Calculated properties

Q: What does r²SCAN give for the Au-Zn-Ga compound Au2ZnGa (No. 123)?
A: The average Bader volume per Au atom is 20.4 Å³, the average Bader volume per Zn atom is 11.7 Å³ and the average Bader volume per Ga atom is 13.5 Å³.

Q: What does r2SCAN+rVV10 shifted to the HSE06 gap give for rubidium silver zirconium selenide (RbAg3ZrSe4) (No. 215)?
A: The optical absorption coefficient for vertical transitions at a wavelength of 589 nm is 0.00 per μm and the maximum theoretical PV efficiency for a 0.5-micrometer-thick absorber (direct absorption only) is 4.3 %.

Task: estimate the r²SCAN result for Sr3As4S9 (No. 33).
Answer: energy offset between the first and second valence bands 0.00 eV

Task: estimate the r²SCAN result for Ca3ZnGa2 (P4/mmm) (remark: metallic, and in good metals electrons carry most of the heat).
Answer: B/G ratio 1.47, longitudinal wave speed c_L 4.56 km s⁻¹, speed of sound (transverse waves) 2.72 km s⁻¹, mean sound velocity v_m 3.01 km s⁻¹, Debye temperature θ_D 309 K and amorphous limit of the lattice thermal conductivity 0.66 W/(m K)

Task: estimate the r2SCAN+rVV10 result for rubidium yttrium neptunium telluride (Rb3Y3NpTe8) (No. 166).
Answer: average Rb Bader charge 0.79 e, average Y Bader charge 1.88 e, average Np Bader charge 1.74 e and average Te Bader charge -1.22 e

Q: What does r²SCAN give for the La-Pd-Au compound La2Pd3Au (No. 69)?
A: The Fermi-level DOS including spin-orbit effects is 0.48 per eV per atom.

Q: What does r²SCAN give for the Nb-Pt-Al compound NbPt8Al2 (No. 12)?
A: The ε_2^inter(3 eV) is 21 and the ε_2^inter(5 eV) is 7.2.

Task: estimate the r²SCAN result for the Sr-La-Ag compound SrLaAg4 (No. 71).
Answer: abs. cross section per particle volume (small sphere in water, 400–700 nm) 36 μm²/μm³ and abs. cross section per particle volume (small sphere in water, 700–1350 nm) 6.0 μm²/μm³